{"compound": "triclinic Ag8SiGe3S12", "space_group": "P1", "method": "r2SCAN", "remark": "doubtful: the cell and its end members may not have kept one structure", "energy of mixing from Ag2SiS3 and Ag2GeS3 in the P21/c structure [meV/atom]": 0.568}
{"compound": "monoclinic Ag4SiGeS6", "space_group": "P2_1", "method": "ωB97X", "remark": "doubtful: it includes the strain energy of another functional's geometry", "energy of mixing from Ag2SiS3 and Ag2GeS3 in the P21/c structure [meV/atom]": 0.877}